BL CuI by r2SCAN+rVV10 (remark: this method failed a lab check: normal stiffness) => normal stiffness Kn 44.9 GPa/nm
rutile RuO₂(100) with a cubic BaZrO₃(100) overlayer by r2SCAN+rVV10 (remark: an idealized interface; this method failed its lab check) => inverse interfacial capacitance density at fixed ionic positions 1.3 m²/F, EOT increase with ions held fixed 0.4 Å
rhombohedral TlSbTe₂(10-14) with a monoclinic ZrSe₃(001) overlayer by r2SCAN+rVV10 => W_sep 0.34 J/m^2, shortest film–substrate distance 3.30 Å, interfacial dipole energy 0.66 eV
cubic FeCo(110) with an orthorhombic SrZrO₃(001) overlayer by r2SCAN+rVV10 (remark: this method missed its lab check) => film material's bulk k-value (static, out-of-plane) 31.2, optical permittivity ε_opt of the film material (bulk crystal, along the film normal) 4.29
Be(0001) on BAs(110) (zinc blende structure) by r2SCAN+rVV10 with HSE06 band edges => n-type barrier height 1.00 eV
a-Ga₀.₆Si₀.₄O₁.₇/GaN gate stack by dielectric-dependent PBE0 (remark: a learned potential made the glass) => theoretical Eg,ins 6.386 eV
C2/c Ba2ZnO3(001) on I-42d AgAlS2(101) by r2SCAN+rVV10 with HSE06 band edges => valence band offset Ev(Ba₂ZnO₃) − Ev(AgAlS₂) -0.90 eV, conduction band offset Ec(Ba₂ZnO₃) − Ec(AgAlS₂) 0.38 eV
F-43m BeTe(110) on I-42d ZnGeAs2(110) by r2SCAN+rVV10 with HSE06 band edges (remark: not checked against measurements) => valence band offset Ev(BeTe) − Ev(ZnGeAs₂) -0.41 eV, conduction band offset Ec(BeTe) − Ec(ZnGeAs₂) 0.96 eV
Sc on α-Ga2O3(0001) by r2SCAN => interfacial energy σ -8.53 J/m^2
Zr₅Te₄ on 4H-SiC(000-1) by r2SCAN with HSE06 band edges (remark: this method failed its lab check) => n-type barrier height 1.36 eV, p-type barrier height 1.78 eV
cubic HfN(100) with a tetragonal CoGa₃(100) overlayer by r2SCAN+rVV10 => W_sep 2.10 J/m^2, shortest film–substrate distance 2.02 Å, contact potential 2.07 eV
Al(110)–1L TiS₃ interface by r2SCAN+rVV10 with HSE06 band edges (remark: the sheet didn't stay whole; this method failed a lab check: a barrier's change between two contacts, against spectra) => n-type barrier height 0.137 eV, p-type barrier height 0.979 eV
B2 TiRe(110)/orthorhombic Ca₂Ge(100) by r2SCAN+rVV10 with HSE06 band edges (remark: this method failed a lab check: a barrier's change between two metals on one substrate) => n-type barrier height 0.20 eV, p-type barrier height 0.50 eV
ZnZr deposited on a-Al₂O₃ by r2SCAN (remark: a learned potential made the glass; this method failed a lab check: effective work function on HfO₂) => eWF 3.767 eV
YIr₂ on AlGaN₂(0001) by r2SCAN => interfacial energy σ 1.05 J/m^2
Cd₀.₁₈₇₅Mg₀.₈₁₂₅Se/MgSe₀.₈₁₂₅Te₀.₁₈₇₅ heterojunction grown on InP(001) by HSE06 + SOC => conduction band offset Ec(MgSe₀.₈₁₂₅Te₀.₁₈₇₅) − Ec(Cd₀.₁₈₇₅Mg₀.₈₁₂₅Se) 0.330 eV, valence band offset Ev(Cd₀.₁₈₇₅Mg₀.₈₁₂₅Se) − Ev(MgSe₀.₈₁₂₅Te₀.₁₈₇₅) -0.473 eV, theoretical band gap Eg of Cd₀.₁₈₇₅Mg₀.₈₁₂₅Se 3.011 eV, theoretical band gap Eg of MgSe₀.₈₁₂₅Te₀.₁₈₇₅ 2.869 eV
cubic CdS(110)/tetragonal AlGaAs₂(112) [zincblende (110)] junction, lattice match 2 by HSE06 (remark: not checked against measurements) => valence band offset Ev(CdS) − Ev(AlGaAs₂) -1.25 eV, conduction band offset Ec(CdS) − Ec(AlGaAs₂) -0.90 eV
CoSi₂(110) contact to Si(110) with carbon substituted for silicon at the interface, 0.8·10¹⁴ at./cm² by r2SCAN (remark: another sort of site lies lower; the contact is strongly strained; an idealized interface; this method failed its lab check) => interfacial segregation energy (Si bulk reference) -0.21 eV, E_seg (relative to bulk CoSi₂) -2.00 eV
cubic InSb(110) with a tetragonal SnO₂(100) overlayer by r2SCAN+rVV10 => W_sep 0.94 J/m^2, shortest film–substrate distance 2.16 Å, interfacial dipole energy 1.44 eV
1L HfS₂ with a cubic ZrO₂(111) overlayer by r2SCAN+rVV10 (remark: this method missed its lab check) => film material's bulk k-value (static, out-of-plane) 37.8, optical permittivity ε_opt of the film material (bulk crystal, along the film normal) 5.33
Mo₂C on Ga₂AsP(001) by r2SCAN with HSE06 band edges (remark: this method failed a lab check: a barrier's change between two contacts on one III–V crystal; this method failed a lab check: a barrier's change between two nitrides or other such compounds on Si or Ge) => n-type barrier height 1.07 eV, p-type barrier height 0.74 eV
rhombohedral Ni₃S₂(10-11) with an orthorhombic PtGe(001) overlayer by r2SCAN+rVV10 => W_sep 1.45 J/m^2, shortest film–substrate distance 2.33 Å, contact potential 0.06 eV
Al in place of Ga at the interface of Au(001) on GaAs(001), 1.56×10¹⁴ per cm² by r2SCAN (remark: an idealized interface; this method failed its lab check on Si and Ge) => E_seg (relative to bulk GaAs) -0.14 eV, ΔφBn, doped minus clean interface 0.03 eV
Sc₃Si₅ on Si(100), with Hf segregated at the interface by r2SCAN => interfacial energy σ 0.75 J/m^2
a-Hf₀.₇B₀.₃O₁.₈₅/GaN gate stack by r2SCAN (remark: a learned potential made the glass) => density of the dielectric 7.058 g/cm^3, optical permittivity of the dielectric 3.530
cubic Cu₃NbSe₄(110)/orthorhombic BaB₂Se₆(001) junction by r2SCAN+rVV10 with HSE06 band edges => valence band offset Ev(Cu₃NbSe₄) − Ev(BaB₂Se₆) 0.14 eV, conduction band offset Ec(Cu₃NbSe₄) − Ec(BaB₂Se₆) -0.30 eV
Pt₃Sn(111)–1L SnO interface by r2SCAN+rVV10 with HSE06 band edges (remark: this method failed a lab check: a barrier's change between two contacts, against spectra) => n-type barrier height 1.52 eV, p-type barrier height 2.469 eV
Hg₀.₀₆₂₅Cd₀.₉₃₇₅Te/Cd₀.₆₂₅Mg₀.₃₇₅Te heterojunction grown on CdTe(001) by HSE06 + SOC => conduction band offset Ec(Cd₀.₆₂₅Mg₀.₃₇₅Te) − Ec(Hg₀.₀₆₂₅Cd₀.₉₃₇₅Te) 0.435 eV, valence band offset Ev(Hg₀.₀₆₂₅Cd₀.₉₃₇₅Te) − Ev(Cd₀.₆₂₅Mg₀.₃₇₅Te) 0.262 eV, theoretical band gap Eg of Hg₀.₀₆₂₅Cd₀.₉₃₇₅Te 1.134 eV, theoretical band gap Eg of Cd₀.₆₂₅Mg₀.₃₇₅Te 1.831 eV
tetragonal Ba₂OTe(001) with an aragonite-type LaBO₃(101) overlayer by r2SCAN+rVV10 => W_sep 0.94 J/m^2, shortest film–substrate distance 2.76 Å, interfacial dipole energy -0.32 eV
rhombohedral ZnPtF₆(01-12) with a perovskite GdGaO₃(110) overlayer by r2SCAN+rVV10 => W_sep 1.34 J/m^2, shortest film–substrate distance 1.89 Å, interfacial dipole energy -2.88 eV
perovskite YCrO₃(001) with a trigonal Si₃N₄(10-10) overlayer by r2SCAN+rVV10 => W_sep 4.32 J/m^2, shortest film–substrate distance 1.67 Å, interfacial dipole energy 3.25 eV
NiBi2 on β-Ga2O3(-201) by r2SCAN => interfacial energy σ 1.21 J/m^2